DFT results

Cu₂InAlO₄ [P3̄m1], Pb_Al, 1 in 4 by GGA-PBEsol (remark: doubtful: it includes the strain energy of another functional's geometry) → substitution energy 5.5 eV
RuPd₂NiGe₂ [P4̄m2], Fe_Ru, 1 in 4 by GGA-PBE → substitution energy -0.2 eV
LaVGe₃ [P6₃/mmc], K_La, 1 in 6 by GGA-PBEsol → substitution energy 2.7 eV
MgZn3O4 [P3m1], F substituting for O (site 2 of 4), 1 in 16 by GGA-PBEsol → substitution energy 0.3 eV